Simulation summary

When CaLa2O6Zr (space group Ibca, No. 73) is calculated with r2SCAN meta-GGA, the net magnetic moment is 0.00 μB per atom.
When GeRu3S2Sn (space group R-3m, No. 166) is calculated with r2SCAN meta-GGA (remark: the magnetic order is undecided), the net magnetic moment is 0.00 μB per atom.
We ran HSE06 hybrid DFT on double perovskite Ba2MgO6U and found that its net magnetic moment is 0.00 μB per atom.
When NdHo2O4I (space group Cmcm) is calculated with DFT (PBE) (remark: 4f moments left out), the net magnetic moment is 0.00 μB per atom.
When Ta2W4GeB (space group Pmmm) is calculated with r2SCAN meta-GGA, the net magnetic moment is 0.00 μB per atom.
We ran r2SCAN+U on Cl2Mn2O (space group I-4m2, No. 119) and found that its net magnetic moment is 0.00 μB per atom.
When OsCu3Al4 (space group Im-3m) is calculated with DFT (PBE), the net magnetic moment is 0.00 μB per atom.
We ran r2SCAN meta-GGA on F6PbSn2 (space group P-1, No. 2) and found that its net magnetic moment is 0.00 μB per atom.
We ran r2SCAN meta-GGA on U2B2N (space group R-3m) and found that its net magnetic moment is 0.00 μB per atom.
We ran r2SCAN meta-GGA on harmunite (CaFe2O4) and found that its net magnetic moment is 0.00 μB per atom.
We ran DFT (PBE) on Ca3WO6 (space group P21/c) and found that its net magnetic moment is 0.00 μB per atom.
We ran r2SCAN meta-GGA on CuMnS2Tl (space group P4/nmm, No. 129) and found that its net magnetic moment is 0.00 μB per atom.
When CoGaRh2 (space group Fm-3m, No. 225) is calculated with DFT (PBE), the net magnetic moment is 0.74 μB per atom.
We ran r2SCAN meta-GGA on AlPt2Zr (space group P63/mmc, No. 194) and found that its net magnetic moment is 0.00 μB per atom.
We ran r2SCAN+rVV10 on La3Se3Sn (space group C2, No. 5) and found that its net magnetic moment is 0.00 μB per atom.
We ran DFT (PBE) on GaNdNi (space group Pnma, No. 62) (remark: 4f moments left out) and found that its net magnetic moment is 0.00 μB per atom.